Calculated properties

adsorbed MoBr$_{4}$ + adsorbed Si → adsorbed MoBr$_{3}$ + adsorbed SiBr on Si-terminated Mo$_{5}$Si$_{3}$(110) by optB88-vdW//rev-vdW-DF2 (remark: the same calculation in rev-vdW-DF2 missed its lab check; only an estimate, as no saddle converged; the top lies below the separated reactants or products) => barrier height from the separately adsorbed reactants -0.26 eV
Mg_5 cluster supported on a MoSe$_{2}$ monolayer, lowest heaped or upright form by r2SCAN+rVV10 => minimum Mg–Mg distance within the cluster 2.94 Å, d$_{min}$(Se_surf) 2.79 Å, net spin magnetization of the cluster by Hirshfeld partitioning 0.3 μ_B, cluster–support adhesion energy, E$_{adh}$ (gas-phase cluster fixed in the adsorbed geometry as reference, positive for binding) 2.02 eV
tetragonal ordered AlSb$_{0.5}$As$_{0.5}$ (P-4m2, #115), Cl$_\text{i}$, an ordered alloy by r2SCAN+rVV10 with HSE06 band edges (remark: a lower state may be missing; spin-orbit coupling matters here, and is left out) => (+/-) CTL above the VBM 0.56 eV, (+/-) CTL below the CBM 0.77 eV
surface reaction HCOOH(ads) → HCO(ads) + OH(ads) on CO-covered Rh(211) (9.4 CO per nm²), 1.07 nm² cell by r2SCAN+rVV10//rev-vdW-DF2 (remark: the same calculation in rev-vdW-DF2 missed its lab check on clean surfaces' barriers; the slab's lower magnetic state isn't used) => forward activation barrier from the adsorbed reactant 1.78 eV, reverse reaction barrier with respect to separately adsorbed products 1.45 eV, transition-state level on the energy profile, with the gas-phase reactant as zero 0.76 eV, transition-state destabilization relative to the clean surface, both energies referenced to the gas (positive = less stable) 1.35 eV
fluorinated α-Al$_{2}$O$_{3}$(1-102), F(terminal) 8.2 nm⁻² and F(bridging) 8.2 nm⁻², Cl atom (in Cl3Hf; bonded to Hf; one of 3 alike) of reacted HfCl4 (split into Cl3Hf (on F) and Cl (on Al)), coverage 0.82 per nm² by HSE06 ΔSCF on r2SCAN+rVV10 geometries (remark: not checked against measurements; the surface is metastable, as it has a lower form; other products may be lower) => ΔBE(Cl 2p3/2) vs. Cl bonded to Hf in HfCl$_{4}$(g) 1.37 eV
rutile titanium dioxide (P4$_{2}$/mnm, #136), Ir$_\text{Ti}$, charge +2, spin 3/2, about D2h symmetry, nucleus: O with 1 Ir at 1.90 Å and 2 Ti at 2.06 Å, 1.9 Å from the atom with the most spin, mean of 4 alike by r2SCAN on HSE06 geometries (remark: in a test radical the isotropic part was over 25% off the all-electron value) => ¹⁷O isotropic hyperfine coupling constant -10.5 MHz, uniaxial hyperfine constant b of the oxygen-17 nucleus (A∥ = a + 2b) 7.13 MHz
α-cristobalite SiO2(101) with 4.9 single silanols per nm², band of the C-C stretch of CH3 bonded to C (one mode per cell) at the reacting site after the step O-MoCl4* + BEt3 → O-MoEtCl3* + BEt2Cl (earlier: MoCl5 binds at O-H and loses Cl as HCl), 1.6 nm² cell by r2SCAN+rVV10 (remark: such values missed their lab check in r2SCAN+rVV10; the product may have lower forms) => vibrational frequency in the harmonic approximation 980 cm-1, harmonic frequency with H replaced by D 868 cm-1
Si substituting for Ni at the metastable form of the coincidence interface of NiAl(110) with N-terminated wurtzite AlN(000-1), substituting on the most open Ni site, one solute atom per 0.93 nm², matched at 8:11 surface cells, rotated by 12.4°, AlN strained by 3.7% and -2.7% by r2SCAN meta-GGA (remark: not checked against measurements; an idealized interface, with no sites tried inside the AlN; the clean interface may be only metastable) => E$_{seg}$ vs. substitutional solute in bulk NiAl (E$_{seg}$ < 0: segregation favored) -2.69 eV
acid ionization of [Fe(C$_{6}$H$_{4}$O$_{2}$)(H$_{2}$O)$_{4}$] to [Fe(C$_{6}$H$_{4}$O$_{2}$)(OH)(H$_{2}$O)$_{2}$]⁻ and H⁺ with loss of H$_{2}$O in aqueous solution, ligand, in any protonation state: catecholate by ωB97M-V/SMD//B3LYP-D4 with 12 explicit outer waters (remark: this method missed its lab check; the method's mean absolute error on like measurements is 1.6 log units) => pKa value at 25 °C 11.2, standard reaction free energy ΔG° at 25 °C 63.9 kJ mol⁻¹
clean c-TaN(100) with a distorted structure, surface Ta atom (bonded to 4 N, and to Se of the adsorbate; 0.6 Å below the adsorbate-free surface's top heavy atom) beside reacted H2Se (split into HSe (on Ta) and H (on N)), coverage 0.65 per nm² by r2SCAN ΔSCF on r2SCAN+rVV10 geometries (remark: its lab check passed, but had no case like this; the thin slab distorts; the surface is metastable, as it has a lower form; the slab is probably too thin, so it may be 0.4 eV off; other products may be lower) => ΔBE(Ta 4f7/2) vs. the substrate peak -0.57 eV, initial-state Ta 4f7/2 chemical shift referenced to the substrate signal -0.77 eV, final-state relaxation term in BE(Ta 4f7/2) − BE(substrate Ta 4f7/2) 0.20 eV
Ge(100)-(2×1), with one Br on each dimer atom, etch step (*Ge)2(*GeBr)GeBr + F2(g) → (*Ge)2GeBrF + *GeBrF (F2 breaking the Ge-Ge dimer bond), 1.28 nm² cell by RPBE//r2SCAN+rVV10 (remark: not checked against measurements) => E$_{ads}$ of the reactant (negative if bound) -0.01 eV, product energy relative to the separated reactants -4.28 eV, net energy change from non-interacting reactants to product at the preferred site among those tested -5.13 eV
periclase (magnesium oxide), nearest-neighbor V$_\text{Mg}$–Na$_\text{Mg}$ pair, charge -1, spin 1, about C2v symmetry, nucleus: O with 6 Mg at 2.09 to 2.16 Å, 2.78 Å from the atom with the most spin, mean of 2 alike by DD-PBE0 on HSE06 geometries => ¹⁷O isotropic hyperfine coupling constant -5.05 MHz, uniaxial hyperfine constant b of the oxygen-17 nucleus (A∥ = a + 2b) -5.01 MHz, nuclear quadrupole coupling constant of ¹⁷O -1.08 MHz, net unpaired spin inside the atomic Voronoi polyhedron 0.055 electrons
tetragonal Ta$_{4}$N$_{5}$ (I4/m, #87), Be$_\text{i}$ by RPBE on r2SCAN geometries (remark: not checked against measurements) => E$_{sol}$(Be) vs. bulk Be 0.98 eV
clean CaO(100), ligand transfer O* + CCl4 → O-CCl3* + Cl*, which hands Cl to a top Ca atom (originally bonded to 5 O), 1.37 nm² cell by HSE06-D3(BJ)//r2SCAN+rVV10 (remark: not checked against measurements) => reaction energy relative to the separated reactants -3.15 eV
(2×1) Si(100) with one hydrogen atom chemisorbed on each atom of the surface dimers, etch step (*Si)2(*SiH)Si• + PF5(g) → (*Si)2(*SiH)SiF + PF4(g) (the dangling bond taking F from PF5), 1.18 nm² cell by rev-vdW-DF2//r2SCAN+rVV10 (remark: not checked against measurements; other bonds change too) => ΔE (separated reactants → separated products) -0.38 eV, reaction energy from separated reactants to adsorbed products -0.79 eV, desorption energy of the gas-phase product 0.41 eV
anatase TiO2 with 1 In for Ti and 1 interstitial H in 16 formula units, lowest arrangement found, stress-free, space group Pm, the ideal anatase cell's axes a ≤ b, single domain at 0 K and fixed strain by DFT-LDA (remark: the same calculation in r2SCAN+rVV10 missed its lab check; the cell is polar, so this may be a frozen ferroelectric's response) => lowest principal static dielectric constant 25.7, middle principal value of the diagonalised static permittivity tensor 52.3, largest principal static dielectric constant 71.0
product complex of the vapor-phase ligand redistribution RuOF$_{4}$ + Al(C$_{2}$H$_{5}$)$_{3}$ → RuO(C$_{2}$H$_{5}$)F$_{3}$ + Al(C$_{2}$H$_{5}$)$_{2}$F, singlet by ωB97X-D3(BJ) => Ru–F distance (bond broken in the reaction) 2.16 Å, Mayer bond order of the reaction's scissile Ru–F bond 0.35, Al–C distance (bond broken in the reaction) 3.52 Å, Mayer bond order of the reaction's scissile Al–C bond 0.00, Ru-C internuclear distance for the bond formed in going from reactants to products 2.09 Å, Mayer bond order of the Ru–C bond formed in the reaction 0.93
Mo((CH$_{3}$)$_{3}$CN)2Cl$_{2}$* → Mo(CH$_{3}$C(CH$_{2}$)(CH$_{3}$)N)((CH$_{3}$)$_{3}$CN)Cl$_{2}$* + H* over Mo(110) at 11.4 preadsorbed O per nm², 1.75 nm² cell by harmonic transition-state theory on r2SCAN+rVV10//rev-vdW-DF2 (remark: the same calculation in rev-vdW-DF2 missed its lab check on clean surfaces' barriers; the layer rearranges into a higher form than its reference, and a lower one may exist; it may split as it lands; the layer has a lower arrangement that the search missed; the barrier may be too high, as the path starts above the reactants' lowest state; may be too fast, as any rise to the separated fragments isn't counted) => 200 °C forward rate constant, log10(k/s⁻¹) -3.2, 300 °C forward rate constant, log10(k/s⁻¹) -0.3, 400 °C forward rate constant, log10(k/s⁻¹) 1.8
β-Si$_{3}$N$_{4}$(0001) with 6.0 NH$_{2}$/nm² and 6.0 NH/nm², band of the antisymmetric Si-C stretch of CH3 bonded to Si (mixed with the rock of CH3 bonded to Si; the lower in wavenumber of 2 such; one mode per cell) at the reacting site after the step N-H* + SiMe2(NMe2)2 → N-SiMe2(NMe2)* + HNMe2, 1.5 nm² cell by DFT (PBEsol) (remark: not checked against measurements; the product may have lower forms; rough, from few k-points) => in-plane infrared intensity I$_{x}$ + I$_{y}$ per cell 2.3 km/mol
polar Pca2₁ ZrO$_{2}$ with cation-site La and anion-site Cl fractions of 3.12% and 1.56% respectively, stress-free, one quasi-random Zr31LaO63Cl cell, uniform polarization reversal with oxygen crossing the cation planes, through Pbcm by r2SCAN+rVV10 (remark: this method missed its lab check; real films switch at far lower fields) => intrinsic E$_{c}$ from the steepest slope of the path (forward) 13.9 MV/cm, intrinsic coercive field from the maximum slope of the switching path, backward 12.8 MV/cm
a-InGaZnO (In:Ga:Zn = 1:4:1), O atom (bonded to 1 In and 2 Ga; 3.27 Å from the defect) at an O vacancy (charge +2; the missing O was bonded to 3 Ga; nearest metals Ga at 2.4 Å, Ga at 2.7 Å, Ga at 2.9 Å, Ga at 3.3 Å and Ga at 3.5 Å) by LAK on r2SCAN geometries (remark: such values missed their lab check; a learned potential made the glass) => ¹⁷O C_Q 5.03 MHz
Ta solute at the Mo(110)∥BLG coincidence-lattice interface, one solute atom per 1.12 nm², matched at 16:22 surface cells, rotated by 6.2°, graphene strained by -0.1% and -2.6% by rev-vdW-DF2 (remark: the same calculation in r2SCAN missed its lab check; an idealized interface, with no sites tried inside the graphene) => solute-induced change in the work of separation per solute atom in the Rice-Wang model, solute on the Mo side after fracture (negative = embrittling) 0.10 eV
gaseous MgCl, name: magnesium monochloride by binary-encounter-Bethe (BEB) theory on G0W0 levels//ωB97X-D3(BJ) (remark: not checked against measurements) => electron energy at the ionization cross section maximum 52 eV
cubic CuPd (Pm-3m, #221), (100) facet, 17.9 Å slab, relaxed in the 1×1 cell, cut between atomic planes 1.49 Å apart, with Cu outermost on one side and Pd on the other, on the side cut with Cu outermost, for the Pd atom 1.41 Å below the outermost atom by r2SCAN meta-GGA => out-of-plane displacement Δz from the bulk site (positive outward) 0.02 Å, in-plane displacement from the bulk position 0.00 Å, net Bader charge -0.29 e, d$_{min}$(Pd-Cu) 2.534 Å
4H-SiC(11-20), clean before adsorbing 22.4 F nm⁻², 1.07 nm² cell by r2SCAN+rVV10 (remark: a rebuilt layer, which a real surface needn't reach; from a provisional projection) => mean ICOHP in the unmodified structure for the back bonds to C that remain intact when surface Si binds 3 added F and is lifted -9.28 eV, ⟨ICOHP⟩ of intact Si–C back bonds after modification (lifted surface Si carrying 3 added F) -7.22 eV
reaction Zr(CH3O)(MeCp)2(CH3)* → Zr(CH3O)(MeCp)2(CH2)* + H* on Al-terminated D023-ZrAl3(110) by rev-vdW-DF2 (remark: this method puts whole depositions too far uphill) => ΔE$_{r}$ (each adsorbed species calculated separately) -0.68 eV
short-circuited TiN(111)/Hf$_{0.5}$Zr$_{0.5}$O$_{2}$(001)/TiN(111) capacitor with a polar Pca2_1 film and Ti-terminated electrodes, 8 cation planes thick, ordered alloy, rock-salt TiN strained to fit the film, abrupt single-domain model, polarization counted from cubic fluorite, with Al in place of the metal of the electrode's first plane at its top interface, at the top electrode by r2SCAN+rVV10 (remark: this method missed its lab check; electrons in the film probably pin an interface's barrier; includes any change in the interface's bonding) => electron barrier change ΔΦ$_{n}$ upon polarization switching (away from the electrode minus toward it) 0.54 eV
gaseous NbF4(NEtMe), name: (ethylmethylamido)tetrafluoroniobium by ωB97M-V//ωB97X-D3(BJ) (remark: the ion is at best metastable) => change in cation energy upon geometry optimization from the neutral structure -1.18 eV
cubic gallium phosphide (F-43m, #216), Si_Ga substitutional defect in the Ga core of a pure-edge Lomer dislocation, Burgers vector 1/2⟨110⟩, line along ⟨110⟩, glide plane (001), core structure: 5/7 ring, one defect per 15.4 Å of line by HSE06 on r2SCAN geometries (remark: the same calculation in r2SCAN missed its lab check in Si; includes the potential of a charged line, which depends on the cell; the crystal between the cell's cores is strongly sheared) => binding energy to the dislocation in charge state +1 (positive = attractive) 1.19 eV
rock-salt phase of Al$_{0.67}$Sc$_{0.33}$N containing 8.33 at.% Zn (cation basis) and 8.33 at.% O (anion basis), stress-free, one quasi-random Al28Sc16Zn4N44O4 cell by r2SCAN+rVV10 => ECN(Al) 5.7, mean bond length at Al sites 2.057 Å, ECN(Sc) 5.9, mean bond length at Sc sites 2.166 Å, ECN(Zn) 5.4, mean bond length at Zn sites 2.150 Å
Mo2C (Pbcn), Mg on Mo's site by RPBE on r2SCAN geometries (remark: not checked against measurements) => solution energy of Mg relative to bulk Mg and bulk Mo 0.75 eV
hexagonal hafnium diboride (P6/mmm, #191), bound O–vacancy pair, with the vacancy on the B site,, O next to 1 B, including the vacancy's formation, O taken from O2 gas, removed B referred to the pure element by PBEsol on rescaled r2SCAN geometries (remark: not checked against measurements) => heat of solution without zero-point correction 1.86 eV, E$_{sol}$ incl. r2SCAN ZPE 1.90 eV